formula  case  theory  remark  thermochemical onset at 0 K [eV]
the gas-phase ion-pair formation e⁻ + TiOBr2 → TiBr2⁺ + O⁻ + e⁻  -  PBE0-D3(BJ)//ωB97X-D3(BJ)  not checked against measurements  12.88
gas-phase dissociative ionization e⁻ + AlMe2(NCO) → AlMe2⁺ + NCO + 2 e⁻  -  ωB97M-V//ωB97X-D3(BJ)  not checked against measurements  11.52
the gas-phase dissociative electron attachment e⁻ + BMe(OMe) → BMe + OCH3⁻  -  CCSD(T)//ωB97X-D3(BJ)  not checked against measurements  3.06
gas-phase dissociative electron attachment e⁻ + SiF2(NEtMe) → SiF2⁻ + NEtMe  -  B2GP-PLYP-D3(BJ)//ωB97X-D3(BJ)  not checked against measurements  1.81
e + NCl2Br → Cl + NClBr+ + 2e (dissociative ionization, gas phase)  -  CCSD(T)//ωB97X-D3(BJ)  not checked against measurements  11.27
gas-phase dissociative electron attachment e⁻ + GeEt4 → GeEt3⁻ + C2H5  -  PBE0-D3(BJ)//ωB97X-D3(BJ)  not checked against measurements  1.95
gas-phase ion-pair formation e⁻ + Ni(CO)3(SMe2) → Ni(CO)3⁻ + Me2S⁺ + e⁻  -  ωB97M-V//ωB97X-D3(BJ)  not checked against measurements  8.41
gas-phase ion-pair formation e⁻ + TiCpMe → TiCp⁺ + CH3⁻ + e⁻  -  CCSD(T)//ωB97X-D3(BJ)  not checked against measurements  8.58
gas-phase dissociative ionization e⁻ + CMe2 → CMe + CH3⁺ + 2 e⁻  -  PBE0-D3(BJ)//ωB97X-D3(BJ)  not checked against measurements; a ground state's spin is unsure  13.49
the gas-phase dissociative electron attachment e⁻ + ZnCl(iPr-amd) → ZnCl + iPr-amd⁻  iPr-amd: N,N'-diisopropylacetamidinato  B2GP-PLYP-D3(BJ)//ωB97X-D3(BJ)  not checked against measurements  1.96
the gas-phase dissociative ionization e⁻ + Ni(MeCp)(allyl) → Ni(MeCp)⁺ + allyl + 2 e⁻  -  PBE0-D3(BJ)//ωB97X-D3(BJ)  not checked against measurements; the double hybrid and the other functionals disagree; a ground state's spin is unsure  9.51
O⁺ fragment ion production via e⁻ + ZrO(OH)2 → Zr(OH)2 + O⁺ + 2e⁻ in the gas phase  -  r2SCAN-D4//ωB97X-D3(BJ)  not checked against measurements; a ground state's spin is unsure  21.19
gas-phase dissociative ionization e⁻ + Mg(OH)(OMe) → Mg(OH)⁺ + OCH3 + 2 e⁻  -  B2GP-PLYP-D3(BJ)//ωB97X-D3(BJ)  not checked against measurements  11.51
gas-phase dissociative ionization e⁻ + Ru(acac)2(CO) → Ru(acac)(CO)⁺ + acac + 2 e⁻  acac: acetylacetonato  B2GP-PLYP-D3(BJ)//ωB97X-D3(BJ)  not checked against measurements  11.20
gas-phase dissociative electron attachment e⁻ + AsHEt → AsEt + H⁻  -  r2SCAN-D4//ωB97X-D3(BJ)  not checked against measurements  2.22
the gas-phase dissociative ionization e⁻ + Al(C5Me5)Me → Al(C5Me5)⁺ + CH3 + 2 e⁻  -  r2SCAN-D4//ωB97X-D3(BJ)  not checked against measurements  7.95